First-principles data

Task: estimate the evGW@r2SCAN result for NaLi2Nb3O6 in #8.
Answer: calculated bandgap energy 2.63 eV

Q: What does r2SCAN give for YCoAl5 in #123?
A: The atomic volume is 17.1 Å³ per atom.

Task: estimate the MACE-MPA-0 (machine-learned potential) result for K2CaZn2Te4 in #12.
Answer: atomic volume 34.2 Å³ per atom

Q: What does PET-OMat-S (machine-learned potential) give for RbNaTe in #129?
A: The enthalpy of formation is -1.01 eV atom⁻¹.

Task: estimate the r2SCAN result for BaZnAl3 in I4mm.
Answer: atomic volume 22.7 Å³ per atom

Task: estimate the rev-vdW-DF2+U result for VFeF6 in #148 (under biaxial strain of +2% in the (0001) plane).
Answer: DOS within ~0.2 eV of EF 0.626 states/eV per atom, spin polarization P close to the Fermi level -100 % and maximum local spin moment 4.252 μB

Task: estimate the SG4 result for TiPtAuAg in #119.
Answer: enthalpy of formation -0.40 eV atom⁻¹

Q: What does PBEsol give for In2PAs in #160 (under biaxial strain of +3% in the (0001) plane) (remark: without LO-TO splitting)?
A: The highest phonon wavenumber at q = 0 (without LO–TO splitting) is 310 cm^-1.